{"compound": "ordered GaSe0.75S0.25", "space_group": "P3m1, No. 156", "system": "ε_biax = +2% in the (0001) plane", "method": "optB86b-vdW", "m_h* (harmonic average over directions) [m₀]": 0.176}
{"compound": "Li6SiWS8", "space_group": "P-42m, No. 111", "method": "r²SCAN", "remark": "doubtful: it includes the strain energy of another functional's geometry", "formation energy from the elements [eV/atom]": -1.1}
{"compound": "Nb2CoAlS2", "space_group": "Pm", "method": "r²SCAN", "density of states N(E) averaged over approximately E_F ± 0.2 eV [states/eV per atom]": 0.344}
{"compound": "K4ZnSbAs", "space_group": "R3m, No. 160", "method": "GGA-PBE", "average electron effective mass [m₀]": 0.23}